| formula | case | method | remark | result |
|---|---|---|---|---|
| CH₃CH₂OH adsorbed on the Ru(0001) surface precovered with 4.9 × 10^14 C₂H₅/cm² | surface cell area 1.02 nm² | r²SCAN+rVV10//rev-vdW-DF2 | the same calculation in rev-vdW-DF2 missed its lab check on clean surfaces; the layer has a lower arrangement that the search missed; the search may have missed a lower arrangement of the layer | adsorption energy, with more negative values meaning stronger binding -0.80 eV; shift in adsorption energy vs. the clean surface (positive if weaker) 0.21 eV |
| H2 adsorbed on Al/Rh-terminated RhAl(110) precovered with 3.0 N(CH3)2 per nm² | 1.01 nm² cell | RPBE//rev-vdW-DF2 | the same calculation in rev-vdW-DF2 missed its lab check on clean surfaces; it may split as it lands | adsorption energy, with more negative values meaning stronger binding -0.15 eV; shift in adsorption energy vs. the clean surface (positive if weaker) 0.16 eV |
| Ir(EtCp)(cod) adsorbed on Ir(111) precovered with 3.7 CO per nm² | 1.61 nm² cell, cod: 1,5-cyclooctadiene | r²SCAN+rVV10//rev-vdW-DF2 | the same calculation in rev-vdW-DF2 missed its lab check on clean surfaces | adsorption energy, with more negative values meaning stronger binding -1.81 eV |
| Rh(acac)(CO)₂ adsorbed on Zn-precovered Rh(111) (15.9 Zn/nm²) | 1.57 nm² cell, acac: acetylacetonate | r²SCAN+rVV10//rev-vdW-DF2 | the same calculation in rev-vdW-DF2 missed its lab check on clean surfaces; the slab's lower magnetic state isn't used | adsorption energy, with more negative values meaning stronger binding -1.14 eV |
| adsorbed CH₃ on Al-terminated NiAl(100) | - | rev-vdW-DF2 | this method missed its lab check | adsorption energy, with more negative values meaning stronger binding -2.71 eV; ΔE_form (ref. CH₄(g) and H₂(g)) -0.25 eV |
| AlHMe2 adsorbed on Si(111), with one H on each top Si atom | non-dissociative adsorption, θ = 0.87 nm⁻² | r²SCAN+rVV10 | not checked against measurements; counts from the monomer, though the vapour can be largely dimers | Ead (negative values indicate attraction to the surface) -0.44 eV |
| SiH3(NMe2) adsorbed on α-quartz SiO2(0001) with 9.7 F per nm² | non-dissociative adsorption, θ = 0.70 nm⁻² | HSE06-D3//r²SCAN+rVV10 | not checked against measurements | Ead (negative values indicate attraction to the surface) -0.33 eV |
| N₂ adsorbed on the Mo(110) surface precovered with 2.9 × 10^14 (CH₃)₃CN/cm² | surface cell area 1.75 nm² | r²SCAN+rVV10//rev-vdW-DF2 | the same calculation in rev-vdW-DF2 missed its lab check on clean surfaces | adsorption energy, with more negative values meaning stronger binding -1.68 eV |
| SiHCl₃ on Ru/Si-terminated RuSi(110) (CsCl type) with 14.4 Si/nm² precoverage | surface cell area 0.97 nm² | optB88-vdW//rev-vdW-DF2 | the same calculation in rev-vdW-DF2 missed its lab check on clean surfaces | adsorption energy, with more negative values meaning stronger binding -0.52 eV |
| RuCp2 adsorbed on fluorinated monoclinic ZrO2(001), with 7.5 bridging F per nm² | non-dissociative adsorption, θ = 0.93 nm⁻² | r²SCAN+rVV10 | not checked against measurements | Ead (negative values indicate attraction to the surface) -0.76 eV |
| adsorbed AlH(CH₃)₂ on Al-terminated Al₃Ti(110) carrying 10.0 pre-adsorbed Cl per nm² | surface cell area 1.4 nm² | r²SCAN+rVV10//rev-vdW-DF2 | the same calculation in rev-vdW-DF2 missed its lab check on clean surfaces; the surface itself rearranges; an adsorbed state may be short-lived; the layer has a lower arrangement that the search missed; may include a further rebuilding of the surface | adsorption energy, with more negative values meaning stronger binding -1.43 eV |
| AlH₂(CH₃O) adsorbed on Al-terminated D023-ZrAl₃(110) | - | optB88-vdW//rev-vdW-DF2 | the same calculation in rev-vdW-DF2 missed its lab check | adsorption energy, with more negative values meaning stronger binding -2.48 eV; formation energy ΔEf with respect to solid aluminum and gaseous CH₄, H₂O and H₂ -1.47 eV |